{"compound": "TaRh4Al5", "space_group": "P4/mmm, #123", "system": "Zn dopant on an Al site (site 1 of 3), 1 in every 20 substituted", "method": "r2SCAN+rVV10", "substitution energy [eV]": 0.95}
{"compound": "CN", "space_group": "Pnnm", "system": "Ni substituting for N, 1 in 24", "method": "SevenNet-l3i5 (machine-learned potential)", "substitution energy [eV]": 4.21}
{"compound": "Rh2CoAl4", "space_group": "P4/mmm", "system": "Ag substituting for Rh (site 1 of 2), 1 in 8", "method": "DFT (LDA)", "substitution energy [eV]": 2.39}
{"compound": "Y3SnTe2", "space_group": "C2/m, #12", "system": "Zr dopant on an Y site (site 2 of 2), 1 in every 15 substituted", "method": "DFT (r2SCAN)", "substitution energy [eV]": 1.71}
{"compound": "CdZn4S4Se", "space_group": "I-4m2, #119", "system": "I dopant on a Se site, 1 in every 5 substituted", "method": "hybrid DFT (HSE06)", "remark": "doubtful: it includes the strain energy of another functional's geometry", "substitution energy [eV]": 2.38}
{"compound": "Sr3TaAl2O9", "space_group": "P-3m1, #164", "system": "Si dopant on an Al site, 1 in every 6 substituted", "method": "DFT (r2SCAN)", "remark": "doubtful", "substitution energy [eV]": -1.04}
{"compound": "Ca2PtPd3Ga4", "space_group": "C222, #21", "system": "Cd dopant on a Ga site (site 2 of 3), 1 in every 12 substituted", "method": "DFT (PBEsol)", "substitution energy [eV]": 0.59}
{"compound": "beta-mercury sulfide", "space_group": "F-43m, #216", "system": "Pd dopant on a Hg site, 1 in every 16 substituted", "method": "DFT (r2SCAN)", "substitution energy [eV]": 1.09}